DFT results

[WC] PbSiO3 (space group Pm-3m), biaxially strained by +1.6% in the (111) plane, cell otherwise fixed: electron effective mass = 0.27 m_e
[GFN1-xTB (tight binding)] HfSi3C4 (space group P3m1) (remark: doubtful): electron effective mass = 3.30 m_e
[PBE+D4] AlGa2SbAs2 (space group I-4m2): electron effective mass = 0.03 m_e
[PBE+D3] cubic perovskite PbCsCl3: electron effective mass = 0.25 m_e
[LDA] trigonal Se (space group P3_221), (0001) biaxial strain, ε = +2.4%: electron effective mass = 0.12 m_e
[PBE] Ba2BiNbO6 (space group Fm-3m): electron effective mass = 0.97 m_e
[MS2] monoclinic TaLaO4, [010] axis strained uniaxially by +1% (remark: doubtful): electron effective mass = 0.94 m_e
[r²SCAN] ordered Hf0.5Ti0.5Sn0.5Si0.5O4 (space group I-4m2), at p = 12 GPa: electron effective mass = 2.30 m_e
[r²SCAN+D3(BJ)] HgCu2SiTe4 (space group Aem2): electron effective mass = 0.06 m_e
[PBE] KAlF4 (space group I-4m2): electron effective mass = 0.60 m_e
[PBE+D3(BJ)] Bi3SbTe6, sheet, +1.5% biaxial strain in its plane: electron effective mass = 0.09 m_e
[PBE+D3(BJ)] CdSnO2 (space group P4mm), at p = 3 GPa (remark: doubtful: the gap is so narrow that the bands may be inverted): electron effective mass = 0.35 m_e
[r²SCAN] Mn2CdO4 (space group I4_1/a) (remark: not the ground state; doubtful): electron effective mass = 1.14 m_e
[PBEsol] CdBe5Se6 (space group P3m1): electron effective mass = 0.33 m_e
[PBE+D3(BJ)] ordered InTe0.25Se0.5S0.25 (space group P3m1) (remark: doubtful: the gap is so narrow that the bands may be inverted): electron effective mass = 0.06 m_e
[PBEsol] Zn7S6Se (space group Imm2), (001) biaxial strain, ε = -0.5%: electron effective mass = 0.16 m_e
[rev-vdW-DF2] P4S5 (space group P2_1/m), applied [100]–[010] shear of +3.6% (remark: doubtful): electron effective mass = 0.82 m_e
[PBEsol+D3] ordered In0.5Ga0.5Se (space group P-3m1): electron effective mass = 0.08 m_e
[LAK] VGaO4 (space group Cmmm): electron effective mass = 0.84 m_e
[rev-vdW-DF2] hexagonal BN: electron effective mass = 0.52 m_e
[PBE] Ta2O5 (space group Cmmm), ε = +3% along [100], all other strain components zero (remark: doubtful): electron effective mass = 0.42 m_e
[PBE] CaZrO3 (space group I4/mcm): electron effective mass = 0.86 m_e
[PBEsol] AlInMgO4 (space group R3m): electron effective mass = 0.30 m_e
[PBEsol] ordered Cd0.5Zn0.5SiO3 (space group R3): electron effective mass = 0.31 m_e